PdCuSb2 in P-3m1; rSCAN (remark: doubtful: it includes the strain energy of another functional's geometry); formation energy per atom -0.21 eV atom⁻¹
CuAlSnSe4 in I-4; AM05; formation energy per atom -0.45 eV atom⁻¹
ZrMo$_2$CN$_2$ in I4mm; r²SCAN+SOC (remark: doubtful: it includes the strain energy of another functional's geometry); formation energy per atom -0.67 eV atom⁻¹
K$_3$BAsP in Cc; BEEF-vdW; formation energy per atom -0.42 eV atom⁻¹
Sr$_2$MgZn in R3m; DFT (r2SCAN); formation energy per atom -0.06 eV atom⁻¹
V2Fe in Fmmm; PET-OMat-S (machine-learned potential); formation energy per atom -0.08 eV atom⁻¹
HfRuAl$_2$ in F$\bar{4}$3m; vdW-DF-cx (remark: doubtful: it includes the strain energy of another functional's geometry); formation energy per atom -0.47 eV atom⁻¹
Ti3TaC in Pm-3m; hybrid DFT (HSE06); formation energy per atom -0.32 eV atom⁻¹
B$_5$N$_2$P$_2$As in Cm; DFT (PBEsol); formation energy per atom -0.30 eV atom⁻¹
Hf$_3$S$_2$Se$_2$Te$_2$ in C2/m; r²SCAN+D3(BJ); formation energy per atom -1.45 eV atom⁻¹
Mn2OSe in Fdd2; DFT (r2SCAN); formation energy per atom -1.42 eV atom⁻¹
scheelite-type YAsO$_4$ in I4$_1$/a; DFT (r2SCAN); formation energy per atom -2.62 eV atom⁻¹
Ba$_4$BiTe$_2$Br in I4/mmm; DFT (PBEsol); formation energy per atom -1.66 eV atom⁻¹
ScYTl$_2$Te$_3$S in Pm; TPSS (remark: doubtful: it includes the strain energy of another functional's geometry); formation energy per atom -1.14 eV atom⁻¹
SrCa2AuN in P4/mmm, no. 123; DFT-LDA (remark: doubtful: it includes the strain energy of another functional's geometry); formation energy per atom -0.82 eV atom⁻¹
Na$_2$LaInTe$_4$ in P2/m; DFT (PBEsol); formation energy per atom -0.90 eV atom⁻¹
HfMn2O6 in P-31m; DFT (PBEsol) (remark: not the ground state); formation energy per atom -2.34 eV atom⁻¹
Li$_2$BeSi in F$\bar{4}$3m; DFT (PBEsol); formation energy per atom -0.18 eV atom⁻¹
Ti$_2$FeB$_6$ in R$\bar{3}$m; PET-OMat-S (machine-learned potential); formation energy per atom -0.67 eV atom⁻¹
Ti$_2$MoGeSi$_5$ in C2; PET-MAD-S 1.6 (machine-learned potential); formation energy per atom -0.45 eV atom⁻¹
WRuCoNi in Pmmm; DFT (r2SCAN); formation energy per atom 0.02 eV atom⁻¹
pyrochlore La$_2$Hf$_2$O$_7$ in Fd$\bar{3}$m; SevenNet-l3i5 (machine-learned potential); formation energy per atom -3.60 eV atom⁻¹
Ta$_5$Zn in P$\bar{6}$2m; optB86b-vdW; formation energy per atom 0.23 eV atom⁻¹
InBi$_2$AsTa$_4$O$_{16}$ in P1; DFT (r2SCAN); formation energy per atom -2.42 eV atom⁻¹
Hg$_7$S$_5$SeTe in R3m; DFT (r2SCAN) (remark: doubtful: it includes the strain energy of another functional's geometry); formation energy per atom -0.03 eV atom⁻¹
ZrNbAl$_6$ in C2/m; LAK (remark: doubtful: it includes the strain energy of another functional's geometry); formation energy per atom -0.49 eV atom⁻¹
ScCuOTe in P4/nmm; LAK (remark: doubtful: it includes the strain energy of another functional's geometry); formation energy per atom -1.80 eV atom⁻¹
MgLaNS in P4/mmm; DFT (PBEsol); formation energy per atom -1.31 eV atom⁻¹
Hg$_5$S$_4$Te in I$\bar{4}$m2; PBEsol+D3(BJ) (remark: doubtful: it includes the strain energy of another functional's geometry); formation energy per atom -0.16 eV atom⁻¹
Ti$_3$Mg$_5$ in Pmmm; MACE-MPA-0 (machine-learned potential); formation energy per atom 0.17 eV atom⁻¹
Au$_5$AgZn in P4/mmm; PET-OMAD-S (machine-learned potential); formation energy per atom -0.06 eV atom⁻¹
Hf$_2$ZrPtSe$_7$Te in Pm; DFT-LDA (remark: doubtful: it includes the strain energy of another functional's geometry); formation energy per atom -0.98 eV atom⁻¹